Computed values

| formula | system | theory | remark | change in work function after coating (Δφ) [eV] |
|---|---|---|---|---|
| (111) face of bare nickel | ordered monolayer of the amine C10H6F17N (R-NH2 → RNH2*, R = 1H,1H,2H,2H-perfluorodecyl), 2.4 molecules/nm², 1 per cell | rev-vdW-DF2 | this kind of calculation missed its lab check; such changes were mostly too negative | -1.15 |